{"formula": "zinc-blende GaN", "sg": "F-43m", "expt.": "refractive index = 2.3 (zinc blende, infrared)", "xc": "HSE06", "onset of strong absorption (10 per μm) [eV]": 4.694, "reflectance at 589 nm [%]": 14.32, "refractive index at 589 nm": 2.218, "extinction coefficient at 589 nm": 0.000, "refractive index at 193 nm": 2.642, "extinction coefficient at 193 nm": 0.386}
{"formula": "lead tin selenide PbSn₃Se₄", "sg": "#65", "xc": "PBEsol", "energy of formation [eV/atom]": -0.47}
{"formula": "Sc6Bi2SbSe3", "sg": "C2/m", "xc": "optPBE-vdW", "energy of formation [eV/atom]": -1.20}
{"formula": "intermetallic Ag₂Al", "sg": "#15", "case": "(100) facet, slab thickness = 14.2 Å", "xc": "LDA", "density of states within about 0.2 eV of the Fermi level [states/eV per atom]": 0.300}